formula, case, method, remark, result
otherwise hydrogen-covered silicon (110) surface, "reaction I* + H* → HI(g) (recombinative desorption) at two top atoms that face each other across a trough (Si-I and Si-H), slab model with a 1.25 nm² lateral cell", RPBE//r²SCAN+rVV10, not checked against measurements, "overall reaction energy, products separated 2.57 eV"
N₂O(a) → N₂(a) + O(a) on the Mo(110) surface with a preadsorbed oxygen density of 10.7 atoms/nm², slab area 1.12 × 10⁻¹⁴ cm² per cell, r²SCAN+rVV10//rev-vdW-DF2, "not checked against measurements; the layer rearranges into a higher form than its reference, and a lower one may exist; an adsorbed state may be short-lived; it may split as it lands; the layer has a lower arrangement that the search missed", ΔE_rxn (species adsorbed separately) -3.12 eV
dissociation of adsorbed CH₃NCH₂ into CH₂NCH₂* and H* on Al-terminated Ni₂Al₃(101̄1), -, r²SCAN+rVV10//rev-vdW-DF2, not checked against measurements, ΔE_rxn (species adsorbed separately) 0.29 eV
HCN* → CH* + N* on Al/Cu-terminated θ-CuAl₂(101), -, rev-vdW-DF2, not checked against measurements; the surface itself rearranges, ΔE_rxn (species adsorbed separately) -0.51 eV
otherwise H-covered Ge(110), "reaction Cl* + H* → HCl(g) (recombinative desorption) at two top atoms that face each other across a trough (Ge-Cl and Sn-H), 1.36 nm² cell", HSE06-D3(BJ)//r²SCAN+rVV10 with a ωB97M-V cluster correction, not checked against measurements, "overall reaction energy, products separated 2.53 eV"
reaction Si₃H₈* + Cl* → SiH₃SiH₂SiH₂* + HCl* on Si-terminated tetragonal WSi₂(112) precovered with 8.0 Cl per nm², slab area 1.24 × 10⁻¹⁴ cm² per cell, rev-vdW-DF2, not checked against measurements; the surface itself rearranges; the layer rearranges into a lower form than its reference; the layer has a lower arrangement that the search missed; may include a further rebuilding of the surface, ΔE_rxn (species adsorbed separately) 0.92 eV
reaction Mo(N(CH3)2)3(NH2)* + H* → Mo(N(CH3)2)2(NH2)* + HN(CH3)2* on Mo/N-terminated β-Mo2N(001), -, rev-vdW-DF2, this method puts whole depositions too far uphill, ΔE_rxn (species adsorbed separately) -0.06 eV
elementary step ZrF₄(ads) + AlCl₂(ads) → AlCl₂F(ads) + ZrF₃(ads) on Al-terminated D0_23 ZrAl₃(110), -, RPBE//rev-vdW-DF2, this method puts whole depositions too far uphill, ΔE_rxn (species adsorbed separately) 0.31 eV
elementary step CH₃CH(CH)NCHCNC(CH₃)CH₃* → CH₃C(CH₃)NCCHN* + CH₃CHCH* on CoSi₂(110) with mixed Co/Si termination, -, optB88-vdW//rev-vdW-DF2, not checked against measurements, ΔE_rxn (species adsorbed separately) -0.39 eV
amorphous SiO₂ bearing 1.4 free OH groups per nm², "ligand transfer O* + Hhfac → O-H* + hfac*, which hands hfac to a top Si atom (originally bonded to 4 O), periodic surface cell, 1.45 nm² in area", r²SCAN+rVV10, "not checked against measurements; another Si also takes a fifth neighbour, which the equation doesn't show; one patch of a glass that a learned potential made; the site is in a strained three-membered ring; the surface is metastable, as it has a lower form", "reaction energy for the most stable surface form found, from separated reactants to product -1.59 eV"
pristine AlN(101̄0) surface, "reaction ZnEt2 → ZnEt* + Et* (dissociative adsorption), slab model with a 0.93 nm² lateral cell", r²SCAN+rVV10, not checked against measurements, energy of the product relative to the separated reactants -2.84 eV
bond-breaking step HCOOH* → COOH* + hydrogen adatom on ruthenium (0001) with a preadsorbed CH₂CHCHCH₂ density of 2.0 nm⁻², slab area 1.02 × 10⁻¹⁴ cm² per cell, RPBE//rev-vdW-DF2, not checked against measurements, ΔE_rxn (species adsorbed separately) -0.75 eV
reaction RhO(Cp)* → Rh(Cp)* + O* on Rh(100), -, rev-vdW-DF2, this method puts whole depositions too far uphill; a bond is so stretched that an adsorbate may be little more than its pieces, ΔE_rxn (species adsorbed separately) 0.05 eV
"hydroxylated Al₂O₃(0001) of the α phase, with 15.3 bridging OH groups per nm²", "reaction O-H* + Ga(NMe2)3 → O-Ga(NMe2)2* + HNMe2 (first ligand exchange), simulation box cross-sectional area: 1.37 nm2", r²SCAN+rVV10, not checked against measurements; other bonds change too, energy of reaction ΔE_r (reactants and products both separated) -1.07 eV; E(adsorbed products before desorption) − E(separated reactants) -1.84 eV; desorption energy of the gas-phase product 0.77 eV
"RuAl(110), terrace coverage 1.0 Cl/nm²", "etch step *RuCl + *Cl → RuCl2(g) (the Ru is an adatom, and takes Cl from the terrace), periodic surface cell, 1.00 nm² in area", RPBE//r²SCAN+rVV10, not checked against measurements; its electronic state is in doubt; r2SCAN+rVV10's magnetism here may be an artefact, reaction energy with the adsorbed products as the final state 0.39 eV
SiCl₃CH₂CHCH₂* → SiCl₂CH₂CHCH₂* + Cl* on the Ni/Si-terminated NiSi(010) surface (lattice parameters b < a < c), -, r²SCAN+rVV10//rev-vdW-DF2, not checked against measurements, ΔE_rxn (species adsorbed separately) -1.27 eV
elementary step *NH₃ → *NH₂ + *H over Sc/Si-terminated ScSi(010) (lattice parameters ordered c < a < b), -, r²SCAN+rVV10//rev-vdW-DF2, not checked against measurements, ΔE_rxn (species adsorbed separately) -0.79 eV
the reaction Ti(N(CH3)2)3(Cp)* + H* → Ti(N(CH3)2)2(Cp)* + HN(CH3)2* on N/Ti-terminated TiN(100), -, rev-vdW-DF2, this method puts whole depositions too far uphill, ΔE_rxn (species adsorbed separately) -2.09 eV
elementary step COOH* → CO* + OH* on Ti₅Si₃(0001) with mixed Si/Ti termination, -, rev-vdW-DF2, not checked against measurements; the program warned about an electronic state, ΔE_rxn (species adsorbed separately) -2.24 eV
Ta(110) with its terrace covered by 3.3 Br per nm², "etch step *TaBr2 + *Br → TaBr3(g) (the Ta is an adatom, and takes Br from the terrace), periodic surface cell, 1.23 nm² in area", rev-vdW-DF2//r²SCAN+rVV10, not checked against measurements, reaction energy to the most stable adsorbed product state found 0.26 eV
Ir(CF₃C(O)CC(CF₃)O)* → Ir* + CF₃C(O)CC(CF₃)O* on Ir(100), -, rev-vdW-DF2, this method puts whole depositions too far uphill, ΔE_rxn (species adsorbed separately) 0.00 eV
"surface reaction SiH₂I₂_ad → SiHI₂_ad + H_ad on Si-precovered, Si-terminated C54-TiSi₂(111) (8.8 Si_ad nm⁻²)", slab area 1.36 × 10⁻¹⁴ cm² per cell, RPBE//rev-vdW-DF2, not checked against measurements, ΔE_rxn (species adsorbed separately) -0.58 eV
"dissociation of adsorbed Si₃H₈ into adsorbed SiH₃SiH₂SiH₂ and H on the Br-covered, Si-terminated TaSi₂(101̄2) surface (7.9 Br nm⁻²)", slab area 1.53 × 10⁻¹⁴ cm² per cell, r²SCAN+rVV10//rev-vdW-DF2, "not checked against measurements; the surface itself rearranges; an adsorbed state may be short-lived; it may split as it lands; the layer rearranges into a higher form than its reference, and a lower one may exist; the layer has a lower arrangement that the search missed; may include a further rebuilding of the surface", ΔE_rxn (species adsorbed separately) -0.09 eV
β-Si3N4(0001) with 6.0 NH2 and 6.0 NH per nm², "etch step (*N)2(*NH)SiF + HF(g) + H2O(g) → (*N)2SiF2···*NH2 + H2O(g) (HF adding across the Si-N back bond (to *NH), with H2O as the proton's relay; biaxially strained by -4%), 1.38 nm² cell", HSE06-D3(BJ)//r²SCAN+rVV10 with a CCSD(T) cluster correction, not checked against measurements; other bonds change too, energy of reaction for infinitely separated reactants and products 0.45 eV; ΔE_rxn from isolated reactants to adsorbed products (before desorption) 0.08 eV; desorption energy of the gas-phase product 0.36 eV